Relaxed structures from a DFT study of the etch step *Al + *NH2 + HBr(g) → *Al-Br + NH3(g) (HBr turning NH2 into NH3; once the site has reacted with 1 HBr) on AlN(10-10), with one F on each top Al and one H on each top N

They can include metastable forms, forms that only their symmetry keeps from distorting, and reference structures, such as a clean host or a free molecule. Many lattices were held, and may come from another functional. Learned potentials proposed many of the starting structures, and made any amorphous part.

A slab (48 Al, 1 Br, 12 F, 13 H and 48 N atoms), relaxed in r2SCAN+rVV10 with the first 60 atoms held:
122
Lattice="10.556 0 0 -4.6852 8.7729 0 0 0 25" pbc="T T F"
F 1.662 0.183 6
F 4.399 1.645 6
F 7.137 3.107 6
F -0.681 4.57 6
F 2.057 6.031 6
F 4.794 7.494 6
H 8.136 1.237 6.637
H 0.318 2.699 6.636
H 3.056 4.161 6.636
H 5.794 5.623 6.637
H -2.025 7.085 6.637
H 0.713 8.548 6.637
Al 1.38 0.71 7.552
N 8.307 0.917 7.597
Al 4.118 2.172 7.552
N 0.489 2.379 7.597
Al 6.856 3.635 7.552
N 3.227 3.841 7.597
Al -0.963 5.097 7.552
N 5.964 5.304 7.597
Al 1.775 6.559 7.552
N -1.854 6.766 7.597
Al 4.513 8.021 7.552
N 0.884 8.228 7.597
Al 6.636 0.751 8.45
N 3.015 0.944 8.467
Al -1.182 2.213 8.45
N 5.753 2.406 8.467
Al 1.556 3.675 8.45
N -2.065 3.868 8.467
Al 4.294 5.137 8.45
N 0.672 5.33 8.467
Al -3.524 6.599 8.45
N 3.41 6.792 8.467
Al -0.787 8.061 8.45
N -4.408 8.254 8.467
N 6.924 0.213 10.236
N -0.894 1.675 10.236
N 1.843 3.137 10.236
N 4.581 4.599 10.236
N -3.237 6.062 10.236
N -0.499 7.524 10.236
Al 0 0 10.25
Al 2.738 1.462 10.25
Al 5.476 2.924 10.25
Al -2.342 4.386 10.25
Al 0.395 5.848 10.25
Al 3.133 7.311 10.25
Al 5.278 0.001 11.14
Al 8.015 1.463 11.14
Al 0.197 2.925 11.14
Al 2.935 4.387 11.14
Al 5.673 5.849 11.14
Al -2.145 7.311 11.14
N 1.646 0.213 11.15
N 4.383 1.675 11.15
N 7.121 3.137 11.151
N -0.697 4.6 11.15
N 2.041 6.062 11.15
N 4.779 7.524 11.15
Al 1.367 0.737 12.942
N 8.3 0.949 12.932
Al 4.106 2.196 12.941
N 0.473 2.402 12.929
Al 6.829 3.659 12.931
N 3.212 3.863 12.926
Al -0.976 5.116 12.934
N 5.945 5.339 12.93
Al 1.775 6.587 12.927
N -1.875 6.789 12.928
Al 4.505 8.048 12.939
N 0.866 8.255 12.921
Al 6.643 0.742 13.819
N 5.746 2.417 13.847
Al 1.576 3.635 13.835
N 8.49 3.852 13.821
Al 4.293 5.112 13.85
N 0.686 5.313 13.813
Al 7.033 6.591 13.831
N 3.418 6.797 13.824
Al -0.781 8.041 13.816
N 3.01 0.937 13.853
Al -1.16 2.188 13.853
N -4.409 8.278 13.878
N 6.923 0.212 15.572
Al 2.737 1.508 15.626
Al 5.414 2.953 15.645
N 1.823 3.128 15.61
Al 8.12 4.297 15.576
N 4.546 4.609 15.626
Al 0.519 5.875 15.563
N 7.305 6.003 15.583
Al 3.16 7.359 15.601
N -0.459 7.487 15.569
Al -0.038 0.08 15.655
N -0.901 1.761 15.68
N 4.4 1.599 16.463
N 7.091 3.079 16.512
N -0.823 4.807 16.491
Al 5.664 5.826 16.523
N 2.124 6.092 16.456
Al -1.793 6.637 16.498
N 4.817 7.523 16.48
Al 0.619 8.729 16.515
Al 7.995 1.421 16.575
N 1.554 0.419 16.652
Al 0.244 3.071 16.72
Al 2.861 4.345 16.716
H -2.741 8.452 17.247
H 1.182 0.998 17.434
H 4.249 1.948 17.419
H 1.864 6.435 17.391
H 4.612 7.81 17.445
H 6.914 3.443 17.457
H -0.813 4.86 17.521
F 1.321 4.124 17.802
F 7.829 0.636 18.043
F 3.761 3.758 18.027
F 0.72 8.062 18.04
F 6.109 5.386 18.067
F -2.022 7.063 18.083
Br -0.324 2.104 18.808

A slab (48 Al, 2 Br, 12 F, 14 H and 48 N atoms), relaxed in r2SCAN+rVV10 with the first 60 atoms held:
124
Lattice="10.556 0 0 -4.6852 8.7729 0 0 0 27.5" pbc="T T F"
F 1.662 0.183 6
F 4.399 1.645 6
F 7.137 3.107 6
F -0.681 4.57 6
F 2.057 6.031 6
F 4.794 7.494 6
H 8.136 1.237 6.637
H 0.318 2.699 6.636
H 3.056 4.161 6.636
H 5.794 5.623 6.637
H -2.025 7.085 6.637
H 0.713 8.548 6.637
Al 1.38 0.71 7.552
N 8.307 0.917 7.597
Al 4.118 2.172 7.552
N 0.489 2.379 7.597
Al 6.856 3.635 7.552
N 3.227 3.841 7.597
Al -0.963 5.097 7.552
N 5.964 5.304 7.597
Al 1.775 6.559 7.552
N -1.854 6.766 7.597
Al 4.513 8.021 7.552
N 0.884 8.228 7.597
Al 6.636 0.751 8.45
N 3.015 0.944 8.467
Al -1.182 2.213 8.45
N 5.753 2.406 8.467
Al 1.556 3.675 8.45
N -2.065 3.868 8.467
Al 4.294 5.137 8.45
N 0.672 5.33 8.467
Al -3.524 6.599 8.45
N 3.41 6.792 8.467
Al -0.787 8.061 8.45
N -4.408 8.254 8.467
N 6.924 0.213 10.236
N -0.894 1.675 10.236
N 1.843 3.137 10.236
N 4.581 4.599 10.236
N -3.237 6.062 10.236
N -0.499 7.524 10.236
Al 0 0 10.25
Al 2.738 1.462 10.25
Al 5.476 2.924 10.25
Al -2.342 4.386 10.25
Al 0.395 5.848 10.25
Al 3.133 7.311 10.25
Al 5.278 0.001 11.14
Al 8.015 1.463 11.14
Al 0.197 2.925 11.14
Al 2.935 4.387 11.14
Al 5.673 5.849 11.14
Al -2.145 7.311 11.14
N 1.646 0.213 11.15
N 4.383 1.675 11.15
N 7.121 3.137 11.151
N -0.697 4.6 11.15
N 2.041 6.062 11.15
N 4.779 7.524 11.15
Al 1.358 0.736 12.943
N 8.291 0.935 12.932
Al 4.111 2.183 12.943
N 0.462 2.404 12.93
Al 6.836 3.652 12.931
N 3.222 3.859 12.919
Al -0.979 5.129 12.93
N 5.959 5.339 12.93
Al 1.769 6.596 12.922
N -1.871 6.804 12.932
Al 4.505 8.043 12.944
N 0.869 8.261 12.93
Al 9.367 2.18 13.843
N 5.761 2.393 13.839
Al 1.572 3.654 13.797
N -2.062 3.859 13.811
Al 4.311 5.108 13.82
N 0.682 5.329 13.812
Al -3.513 6.601 13.84
N 3.417 6.778 13.822
Al -0.777 8.059 13.841
Al 6.658 0.713 13.87
N 2.993 0.949 13.855
N -4.415 8.282 13.889
N 6.951 0.166 15.632
Al 2.707 1.5 15.63
Al 5.451 2.905 15.622
N 1.819 3.167 15.582
Al 8.142 4.307 15.568
N 4.598 4.575 15.593
Al 0.509 5.935 15.559
N 7.337 6.007 15.588
Al 3.155 7.318 15.606
N -0.457 7.54 15.59
Al 10.461 0.087 15.672
N 9.59 1.757 15.666
N 4.823 7.455 16.445
N 4.347 1.638 16.456
Al 0.159 3.028 16.454
N 7.105 3.116 16.502
Al 2.974 4.345 16.513
N -0.778 4.802 16.475
Al 5.706 5.805 16.505
N 2.121 6.004 16.458
Al -1.771 6.674 16.525
Al 5.356 0.017 16.743
N 1.479 0.481 16.68
Al 7.861 1.396 16.807
H -2.842 8.495 17.271
H 4.214 1.971 17.421
H 6.857 3.504 17.422
H 1.89 6.333 17.405
H 4.669 7.743 17.424
H 1.189 1.1 17.456
H -0.739 4.795 17.505
F 6.384 1.02 17.899
F 0.509 7.608 17.977
F 0.588 3.032 18.068
F 3.304 3.884 18.085
F 5.988 5.275 18.059
F -2.199 7.032 18.086
Br 9.102 0.915 18.767
H 2.912 2.497 19.575
Br 3.09 1.098 19.805

A slab (48 Al, 2 Br, 12 F, 14 H and 48 N atoms), relaxed in r2SCAN+rVV10 with the first 60 atoms held:
124
Lattice="10.556 0 0 -4.6852 8.7729 0 0 0 27.5" pbc="T T F"
F 1.662 0.183 6
F 4.399 1.645 6
F 7.137 3.107 6
F -0.681 4.57 6
F 2.057 6.031 6
F 4.794 7.494 6
H 8.136 1.237 6.637
H 0.318 2.699 6.636
H 3.056 4.161 6.636
H 5.794 5.623 6.637
H -2.025 7.085 6.637
H 0.713 8.548 6.637
Al 1.38 0.71 7.552
N 8.307 0.917 7.597
Al 4.118 2.172 7.552
N 0.489 2.379 7.597
Al 6.856 3.635 7.552
N 3.227 3.841 7.597
Al -0.963 5.097 7.552
N 5.964 5.304 7.597
Al 1.775 6.559 7.552
N -1.854 6.766 7.597
Al 4.513 8.021 7.552
N 0.884 8.228 7.597
Al 6.636 0.751 8.45
N 3.015 0.944 8.467
Al -1.182 2.213 8.45
N 5.753 2.406 8.467
Al 1.556 3.675 8.45
N -2.065 3.868 8.467
Al 4.294 5.137 8.45
N 0.672 5.33 8.467
Al -3.524 6.599 8.45
N 3.41 6.792 8.467
Al -0.787 8.061 8.45
N -4.408 8.254 8.467
N 6.924 0.213 10.236
N -0.894 1.675 10.236
N 1.843 3.137 10.236
N 4.581 4.599 10.236
N -3.237 6.062 10.236
N -0.499 7.524 10.236
Al 0 0 10.25
Al 2.738 1.462 10.25
Al 5.476 2.924 10.25
Al -2.342 4.386 10.25
Al 0.395 5.848 10.25
Al 3.133 7.311 10.25
Al 5.278 0.001 11.14
Al 8.015 1.463 11.14
Al 0.197 2.925 11.14
Al 2.935 4.387 11.14
Al 5.673 5.849 11.14
Al -2.145 7.311 11.14
N 1.646 0.213 11.15
N 4.383 1.675 11.15
N 7.121 3.137 11.151
N -0.697 4.6 11.15
N 2.041 6.062 11.15
N 4.779 7.524 11.15
Al 1.345 0.73 12.937
N 8.29 0.942 12.932
Al 4.137 2.19 12.912
N 0.45 2.398 12.932
Al 6.845 3.67 12.934
N 3.218 3.851 12.921
Al -0.989 5.128 12.929
N 5.968 5.358 12.944
Al 1.763 6.595 12.918
N -1.867 6.807 12.947
Al 4.497 8.046 12.938
N 0.862 8.257 12.943
N 3.02 0.904 13.796
N 5.769 2.399 13.815
Al 1.548 3.665 13.778
N 8.477 3.89 13.833
Al 4.31 5.122 13.814
N 0.671 5.333 13.789
N 3.409 6.786 13.798
Al 6.655 0.716 13.873
Al 9.343 2.2 13.861
Al -3.49 6.61 13.89
Al -0.754 8.005 13.904
N -4.412 8.281 13.9
Al 2.887 1.628 15.437
N 1.836 3.082 15.549
Al 10.339 0.025 15.642
N 6.926 0.19 15.638
Al 5.515 2.938 15.594
Al -2.348 4.431 15.617
N 4.614 4.567 15.567
Al 0.442 5.871 15.568
Al 3.062 7.299 15.581
N 9.573 1.701 15.664
N -3.191 6.142 15.694
N -0.467 7.515 15.712
N 4.389 1.666 16.394
N -0.645 4.591 16.367
N 2.105 5.907 16.353
N 4.707 7.415 16.423
Al 0.188 2.934 16.456
N 7.14 3.198 16.481
Al 2.99 4.31 16.495
Al 5.675 5.807 16.503
Al 5.368 0.018 16.846
Al 7.826 1.444 16.785
Al -1.829 6.923 16.864
N 0.834 0.222 17.276
H 4.197 2.045 17.331
H 1.897 6.287 17.295
H 6.901 3.545 17.42
H -0.77 4.771 17.372
H 4.5 7.666 17.399
H 1.611 0.79 17.637
H -3.718 8.112 17.778
H 0.022 0.624 17.854
F 6.308 1.216 17.878
F 0.666 2.759 18.043
F 3.324 3.753 18.023
F 1.232 7.587 17.965
F 5.809 5.429 18.114
F -2.04 5.816 18.126
Br -1.328 8.559 18.699
Br 8.867 0.962 18.887

A slab (48 Al, 2 Br, 12 F, 14 H and 48 N atoms), relaxed in r2SCAN+rVV10 with the first 60 atoms held:
124
Lattice="10.556 0 0 -4.6852 8.7729 0 0 0 27.5" pbc="T T F"
F 1.662 0.183 6
F 4.399 1.645 6
F 7.137 3.107 6
F -0.681 4.57 6
F 2.057 6.031 6
F 4.794 7.494 6
H 8.136 1.237 6.637
H 0.318 2.699 6.636
H 3.056 4.161 6.636
H 5.794 5.623 6.637
H -2.025 7.085 6.637
H 0.713 8.548 6.637
Al 1.38 0.71 7.552
N 8.307 0.917 7.597
Al 4.118 2.172 7.552
N 0.489 2.379 7.597
Al 6.856 3.635 7.552
N 3.227 3.841 7.597
Al -0.963 5.097 7.552
N 5.964 5.304 7.597
Al 1.775 6.559 7.552
N -1.854 6.766 7.597
Al 4.513 8.021 7.552
N 0.884 8.228 7.597
Al 6.636 0.751 8.45
N 3.015 0.944 8.467
Al -1.182 2.213 8.45
N 5.753 2.406 8.467
Al 1.556 3.675 8.45
N -2.065 3.868 8.467
Al 4.294 5.137 8.45
N 0.672 5.33 8.467
Al -3.524 6.599 8.45
N 3.41 6.792 8.467
Al -0.787 8.061 8.45
N -4.408 8.254 8.467
N 6.924 0.213 10.236
N -0.894 1.675 10.236
N 1.843 3.137 10.236
N 4.581 4.599 10.236
N -3.237 6.062 10.236
N -0.499 7.524 10.236
Al 0 0 10.25
Al 2.738 1.462 10.25
Al 5.476 2.924 10.25
Al -2.342 4.386 10.25
Al 0.395 5.848 10.25
Al 3.133 7.311 10.25
Al 5.278 0.001 11.14
Al 8.015 1.463 11.14
Al 0.197 2.925 11.14
Al 2.935 4.387 11.14
Al 5.673 5.849 11.14
Al -2.145 7.311 11.14
N 1.646 0.213 11.15
N 4.383 1.675 11.15
N 7.121 3.137 11.151
N -0.697 4.6 11.15
N 2.041 6.062 11.15
N 4.779 7.524 11.15
Al 1.373 0.727 12.944
N 8.289 0.927 12.921
Al 4.109 2.189 12.939
N 0.478 2.403 12.926
Al 6.827 3.661 12.923
N 3.225 3.869 12.918
Al -0.977 5.128 12.927
N 5.958 5.346 12.94
Al 1.764 6.598 12.932
N -1.871 6.797 12.937
Al 4.509 8.033 12.943
N 0.851 8.26 12.948
Al 6.646 0.73 13.838
Al 9.371 2.186 13.793
N 5.752 2.407 13.838
Al 1.575 3.674 13.795
N 8.486 3.851 13.779
Al 4.308 5.125 13.831
N 0.675 5.345 13.812
N 3.407 6.796 13.844
N 3.012 0.942 13.854
Al -3.489 6.576 13.881
Al -0.799 8.031 13.877
N -4.398 8.254 13.868
Al 8.182 4.329 15.544
Al 10.497 0.052 15.622
N 6.926 0.204 15.624
Al 2.751 1.531 15.613
N 9.611 1.693 15.584
Al 5.452 2.957 15.62
N 1.862 3.179 15.565
N 4.588 4.618 15.609
Al 0.414 5.873 15.593
Al 3.134 7.326 15.636
N -3.18 6.003 15.651
N -0.543 7.507 15.68
N -0.705 4.558 16.335
Al 0.201 2.939 16.41
N 4.403 1.654 16.464
N 7.118 3.098 16.452
Al 2.953 4.391 16.515
N 2.053 6.045 16.479
N 4.818 7.483 16.472
Al 0.593 8.751 16.542
N 1.474 0.577 16.599
Al 8.002 1.449 16.552
Al 5.731 5.827 16.565
Al -1.877 6.758 16.863
H -3.011 8.557 17.233
H -0.739 4.75 17.349
H 1.207 1.218 17.372
H 4.236 1.922 17.445
H 6.943 3.457 17.399
H 1.846 6.36 17.437
H 4.673 7.795 17.443
F 0.5 2.703 18.043
F -3.092 7.258 17.978
F 3.181 3.874 18.084
F 5.876 5.103 18.063
F -0.847 6.29 18.136
F 0.946 8.304 18.1
Br 8.419 0.974 18.744
H 2.697 2.421 19.513
Br 3.094 1.072 19.769

A slab (48 Al, 2 Br, 12 F, 14 H and 48 N atoms), relaxed in r2SCAN+rVV10 with the first 60 atoms held:
124
Lattice="10.556 0 0 -4.6852 8.7729 0 0 0 27.5" pbc="T T F"
F 1.662 0.183 6
F 4.399 1.645 6
F 7.137 3.107 6
F -0.681 4.57 6
F 2.057 6.031 6
F 4.794 7.494 6
H 8.136 1.237 6.637
H 0.318 2.699 6.636
H 3.056 4.161 6.636
H 5.794 5.623 6.637
H -2.025 7.085 6.637
H 0.713 8.548 6.637
Al 1.38 0.71 7.552
N 8.307 0.917 7.597
Al 4.118 2.172 7.552
N 0.489 2.379 7.597
Al 6.856 3.635 7.552
N 3.227 3.841 7.597
Al -0.963 5.097 7.552
N 5.964 5.304 7.597
Al 1.775 6.559 7.552
N -1.854 6.766 7.597
Al 4.513 8.021 7.552
N 0.884 8.228 7.597
Al 6.636 0.751 8.45
N 3.015 0.944 8.467
Al -1.182 2.213 8.45
N 5.753 2.406 8.467
Al 1.556 3.675 8.45
N -2.065 3.868 8.467
Al 4.294 5.137 8.45
N 0.672 5.33 8.467
Al -3.524 6.599 8.45
N 3.41 6.792 8.467
Al -0.787 8.061 8.45
N -4.408 8.254 8.467
N 6.924 0.213 10.236
N -0.894 1.675 10.236
N 1.843 3.137 10.236
N 4.581 4.599 10.236
N -3.237 6.062 10.236
N -0.499 7.524 10.236
Al 0 0 10.25
Al 2.738 1.462 10.25
Al 5.476 2.924 10.25
Al -2.342 4.386 10.25
Al 0.395 5.848 10.25
Al 3.133 7.311 10.25
Al 5.278 0.001 11.14
Al 8.015 1.463 11.14
Al 0.197 2.925 11.14
Al 2.935 4.387 11.14
Al 5.673 5.849 11.14
Al -2.145 7.311 11.14
N 1.646 0.213 11.15
N 4.383 1.675 11.15
N 7.121 3.137 11.151
N -0.697 4.6 11.15
N 2.041 6.062 11.15
N 4.779 7.524 11.15
Al 1.359 0.735 12.944
N 8.291 0.935 12.931
Al 4.112 2.182 12.944
N 0.463 2.404 12.929
Al 6.835 3.652 12.931
N 3.222 3.858 12.918
Al -0.978 5.129 12.93
N 5.959 5.339 12.929
Al 1.77 6.596 12.923
N -1.87 6.804 12.932
Al 4.505 8.043 12.944
N 0.869 8.262 12.931
Al 9.368 2.18 13.841
N 5.761 2.393 13.84
Al 1.573 3.654 13.795
N -2.061 3.859 13.81
Al 4.311 5.108 13.819
N 0.683 5.329 13.811
Al -3.513 6.601 13.838
N 3.416 6.778 13.824
Al -0.776 8.059 13.842
Al 6.659 0.713 13.87
N 2.994 0.948 13.856
N -4.415 8.282 13.89
N 6.951 0.164 15.633
Al 2.709 1.503 15.631
Al 5.45 2.907 15.624
N 1.819 3.169 15.58
Al 8.142 4.304 15.567
N 4.598 4.577 15.59
Al 0.512 5.931 15.559
N 7.338 6.006 15.586
Al 3.157 7.317 15.608
N -0.453 7.537 15.592
Al 10.462 0.087 15.673
N 9.59 1.757 15.664
N 4.825 7.454 16.447
N 4.348 1.639 16.457
Al 0.161 3.027 16.452
N 7.105 3.114 16.502
Al 2.976 4.342 16.519
N -0.778 4.8 16.474
Al 5.706 5.803 16.504
N 2.12 6.006 16.466
Al -1.771 6.67 16.519
Al 5.354 0.021 16.736
N 1.481 0.483 16.682
Al 7.864 1.395 16.808
H -2.844 8.496 17.274
H 4.204 1.982 17.419
H 6.859 3.503 17.423
H 1.899 6.324 17.417
H 4.673 7.742 17.426
H 1.194 1.107 17.457
H -0.74 4.789 17.504
F 6.389 1.013 17.9
F 0.468 7.642 18.002
F 0.585 3.025 18.064
F 3.319 3.865 18.073
F 6.005 5.278 18.056
F -2.193 7.017 18.086
Br 9.111 0.918 18.764
H -0.914 8.559 19.652
Br 3.167 1.071 19.796

A slab (48 Al, 2 Br, 12 F, 14 H and 48 N atoms), relaxed in r2SCAN+rVV10 with the first 60 atoms held:
124
Lattice="10.556 0 0 -4.6852 8.7729 0 0 0 27.5" pbc="T T F"
F 1.662 0.183 6
F 4.399 1.645 6
F 7.137 3.107 6
F -0.681 4.57 6
F 2.057 6.031 6
F 4.794 7.494 6
H 8.136 1.237 6.637
H 0.318 2.699 6.636
H 3.056 4.161 6.636
H 5.794 5.623 6.637
H -2.025 7.085 6.637
H 0.713 8.548 6.637
Al 1.38 0.71 7.552
N 8.307 0.917 7.597
Al 4.118 2.172 7.552
N 0.489 2.379 7.597
Al 6.856 3.635 7.552
N 3.227 3.841 7.597
Al -0.963 5.097 7.552
N 5.964 5.304 7.597
Al 1.775 6.559 7.552
N -1.854 6.766 7.597
Al 4.513 8.021 7.552
N 0.884 8.228 7.597
Al 6.636 0.751 8.45
N 3.015 0.944 8.467
Al -1.182 2.213 8.45
N 5.753 2.406 8.467
Al 1.556 3.675 8.45
N -2.065 3.868 8.467
Al 4.294 5.137 8.45
N 0.672 5.33 8.467
Al -3.524 6.599 8.45
N 3.41 6.792 8.467
Al -0.787 8.061 8.45
N -4.408 8.254 8.467
N 6.924 0.213 10.236
N -0.894 1.675 10.236
N 1.843 3.137 10.236
N 4.581 4.599 10.236
N -3.237 6.062 10.236
N -0.499 7.524 10.236
Al 0 0 10.25
Al 2.738 1.462 10.25
Al 5.476 2.924 10.25
Al -2.342 4.386 10.25
Al 0.395 5.848 10.25
Al 3.133 7.311 10.25
Al 5.278 0.001 11.14
Al 8.015 1.463 11.14
Al 0.197 2.925 11.14
Al 2.935 4.387 11.14
Al 5.673 5.849 11.14
Al -2.145 7.311 11.14
N 1.646 0.213 11.15
N 4.383 1.675 11.15
N 7.121 3.137 11.151
N -0.697 4.6 11.15
N 2.041 6.062 11.15
N 4.779 7.524 11.15
Al 1.367 0.737 12.943
N 8.301 0.947 12.93
Al 4.107 2.196 12.943
N 0.473 2.403 12.928
Al 6.829 3.659 12.932
N 3.214 3.864 12.925
Al -0.976 5.116 12.934
N 5.945 5.338 12.931
Al 1.776 6.59 12.927
N -1.874 6.79 12.928
Al 4.506 8.047 12.942
N 0.866 8.257 12.921
Al 6.646 0.743 13.821
N 5.747 2.417 13.848
Al 1.577 3.637 13.83
N 8.491 3.851 13.821
N 0.686 5.315 13.81
Al 7.035 6.589 13.832
N 3.418 6.796 13.828
Al -0.782 8.044 13.815
N 3.008 0.939 13.859
Al -1.16 2.185 13.852
Al 4.295 5.111 13.851
N -4.405 8.276 13.881
N 6.924 0.217 15.573
Al 2.734 1.513 15.632
Al 5.424 2.947 15.649
N 1.824 3.134 15.605
Al 8.126 4.291 15.578
N 4.551 4.602 15.627
Al 0.518 5.884 15.557
N 7.31 5.998 15.582
Al 3.159 7.362 15.607
N -0.463 7.492 15.566
Al -0.037 0.078 15.657
N -0.896 1.756 15.674
N 4.399 1.605 16.468
N 7.099 3.071 16.521
N -0.813 4.816 16.485
Al 5.671 5.821 16.525
N 2.118 6.088 16.459
Al -1.791 6.636 16.5
N 4.823 7.514 16.478
Al 0.621 8.729 16.513
Al 8.012 1.415 16.605
N 1.539 0.438 16.674
Al 0.232 3.077 16.704
Al 2.868 4.354 16.705
H -2.735 8.474 17.262
H 4.247 1.886 17.446
H 1.86 6.436 17.392
H 4.611 7.8 17.443
H 1.193 1.014 17.464
H 6.927 3.45 17.462
H -0.81 4.846 17.517
F 1.352 4.057 17.815
F 7.83 0.52 18.017
F 0.715 8.035 18.028
F 3.786 3.9 18.066
F 6.146 5.385 18.063
F -2.025 7.071 18.082
Br -0.576 2.272 18.781
H 3.114 2.706 19.532
Br 3.136 1.304 19.829

A slab (48 Al, 1 Br, 12 F, 13 H and 48 N atoms), relaxed in r2SCAN+rVV10 with the first 60 atoms held:
122
Lattice="10.556 0 0 -4.6852 8.7729 0 0 0 27.5" pbc="T T F"
F 1.662 0.183 6
F 4.399 1.645 6
F 7.137 3.107 6
F -0.681 4.57 6
F 2.057 6.031 6
F 4.794 7.494 6
H 8.136 1.237 6.637
H 0.318 2.699 6.636
H 3.056 4.161 6.636
H 5.794 5.623 6.637
H -2.025 7.085 6.637
H 0.713 8.548 6.637
Al 1.38 0.71 7.552
N 8.307 0.917 7.597
Al 4.118 2.172 7.552
N 0.489 2.379 7.597
Al 6.856 3.635 7.552
N 3.227 3.841 7.597
Al -0.963 5.097 7.552
N 5.964 5.304 7.597
Al 1.775 6.559 7.552
N -1.854 6.766 7.597
Al 4.513 8.021 7.552
N 0.884 8.228 7.597
Al 6.636 0.751 8.45
N 3.015 0.944 8.467
Al -1.182 2.213 8.45
N 5.753 2.406 8.467
Al 1.556 3.675 8.45
N -2.065 3.868 8.467
Al 4.294 5.137 8.45
N 0.672 5.33 8.467
Al -3.524 6.599 8.45
N 3.41 6.792 8.467
Al -0.787 8.061 8.45
N -4.408 8.254 8.467
N 6.924 0.213 10.236
N -0.894 1.675 10.236
N 1.843 3.137 10.236
N 4.581 4.599 10.236
N -3.237 6.062 10.236
N -0.499 7.524 10.236
Al 0 0 10.25
Al 2.738 1.462 10.25
Al 5.476 2.924 10.25
Al -2.342 4.386 10.25
Al 0.395 5.848 10.25
Al 3.133 7.311 10.25
Al 5.278 0.001 11.14
Al 8.015 1.463 11.14
Al 0.197 2.925 11.14
Al 2.935 4.387 11.14
Al 5.673 5.849 11.14
Al -2.145 7.311 11.14
N 1.646 0.213 11.15
N 4.383 1.675 11.15
N 7.121 3.137 11.151
N -0.697 4.6 11.15
N 2.041 6.062 11.15
N 4.779 7.524 11.15
Al 1.359 0.735 12.944
N 8.291 0.934 12.931
Al 4.111 2.182 12.944
N 0.462 2.404 12.929
Al 6.835 3.652 12.931
N 3.222 3.858 12.918
Al -0.978 5.13 12.93
N 5.959 5.339 12.93
Al 1.77 6.596 12.923
N -1.871 6.804 12.931
Al 4.505 8.043 12.945
N 0.869 8.262 12.93
Al 9.367 2.18 13.84
N 5.761 2.391 13.84
Al 1.572 3.655 13.793
N -2.061 3.86 13.811
Al 4.311 5.107 13.82
N 0.683 5.33 13.812
Al -3.511 6.601 13.84
N 3.417 6.777 13.824
Al -0.776 8.058 13.841
Al 6.659 0.712 13.87
N 2.993 0.948 13.856
N -4.414 8.282 13.891
N 6.952 0.163 15.633
Al 2.705 1.505 15.629
Al 5.45 2.904 15.623
N 1.816 3.17 15.576
Al 8.143 4.306 15.568
N 4.599 4.575 15.591
Al 0.515 5.934 15.562
N 7.341 6.007 15.588
Al 3.158 7.315 15.61
N -0.453 7.538 15.587
Al 10.461 0.089 15.672
N 9.587 1.757 15.664
Al 0.158 3.03 16.446
N 4.828 7.454 16.446
N 4.343 1.634 16.462
N 7.105 3.115 16.501
Al 2.977 4.337 16.52
N -0.779 4.805 16.479
Al 5.709 5.803 16.503
N 2.125 6 16.47
Al -1.766 6.673 16.525
Al 5.357 0.016 16.738
N 1.476 0.493 16.688
Al 7.862 1.395 16.806
H -2.857 8.497 17.273
H 4.212 2.015 17.409
H 6.858 3.502 17.421
H 1.895 6.329 17.416
H 4.673 7.74 17.426
H 1.168 1.117 17.453
H -0.734 4.788 17.509
F 6.38 1.021 17.898
F 0.49 7.621 17.98
F 0.575 3.011 18.06
F 3.324 3.8 18.056
F 6.002 5.273 18.055
F -2.209 7.073 18.073
Br 9.092 0.906 18.77
